Computed values

r2SCAN+rVV10 with PBEsol's Born charges and ε∞ predicts that a perovskite superlattice with CaTiO$_3$ and CaZrO$_3$ layered parallel to the (110) plane (layering 1/1 (cation planes), stress-free, SG P21/c, pseudocubic frame with a ≤ b, single-domain, 0 K, clamped lattice) (remark: this method missed its lab check; r2SCAN+rVV10 overestimates undoped CaTiO3's permittivity) has a lowest principal static dielectric constant of 26.3, a median eigenvalue of the static permittivity tensor ε$_s$ of 36.6 and a highest principal value of the static permittivity tensor of 39.3.

r2SCAN+rVV10 with PBEsol's Born charges and ε∞ predicts that the 8-formula-unit SrZrO$_3$ perovskite supercell with 1 In substituted for Zr and 1 F for O (lowest-energy config. found, stress = 0, SG P1, pseudocubic a ≤ b ≤ c, single domain, 0 K, const. strain) (remark: this method missed its lab check) has a lowest principal static dielectric constant of 26.2, a median eigenvalue of the static permittivity tensor ε$_s$ of 29.4 and a highest principal value of the static permittivity tensor of 32.7.

PBEsol gives SrHfO$_3$ (perovskite, 8 f.u.) with Bi-for-Sr substitution (×2) and Sr vacancy (×1) (lowest-energy config. found, stress = 0, SG Pm, pseudocubic a ≤ b ≤ c, single domain, 0 K, const. strain) (remark: the same calculation in r2SCAN+rVV10 missed its lab check; the cell is polar, so this may be a frozen ferroelectric's response) a lowest principal static dielectric constant of 28.6, a median eigenvalue of the static permittivity tensor ε$_s$ of 38.7 and a highest principal value of the static permittivity tensor of 43.6.

LDA gives Ba-substituted Ruddlesden-Popper Sr$_5$Ti$_4$O$_{13}$ (2 Ba on Sr sites per 2 f.u.) (lowest arrangement found, stress-free, space group Aea2, the ideal Ruddlesden-Popper cell's axes a ≤ b, single domain at 0 K and fixed strain) (remark: the same calculation in r2SCAN+rVV10 missed its lab check; a very soft mode makes the permittivity uncertain along one axis; functionals disagree on whether it's polar; the cell is polar, so this may be a frozen ferroelectric's response) a lowest principal static dielectric constant of 47.9, a median eigenvalue of the static permittivity tensor ε$_s$ of 730 and a highest principal value of the static permittivity tensor of 1030.